Simulation summary

Compound  Space group  Functional  Magnetic moment [μB/atom]
AgS2  P21/c  r²SCAN+rVV10  0.00
Ca2HfO4  Pmc21  r²SCAN  0.00
Ir2CuB  P-6m2  r²SCAN  0.00
AgBeGaO3  R3m  r²SCAN  0.00
SrCaSiB2O7  Cmm2  HSEsol  0.00
Ca3TiO5  P4/mmm  r²SCAN  0.00
Zr8Zn24H  P4/mmm  r²SCAN  0.00
AgPb4V3O12  P63  HSE06  0.00